Task: estimate the PET-OMat-S (machine-learned potential) result for a (110)-oriented CoGe₂Ir surface [P4/mmm] (4.1 Å thick film).
Answer: surface energy γ 0.86 J m⁻²

Task: estimate the DFT-PBEsol result for a (100)-oriented AlNi₅Pt₆ surface [C2/m] (12.9 Å thick film).
Answer: net spin moment 0.35 μ_B/atom

Q: What does DFT-r2SCAN give for Fe substituting for Mn in tau-MnAl [P4/mmm] (1 in 16)?
A: The energy of substitution is 0.16 eV.

Task: estimate the AM05 result for a (010)-oriented AlCu₃Ti₂ surface [Cmmm] (12.7 Å thick film).
Answer: net spin moment 0.17 μ_B/atom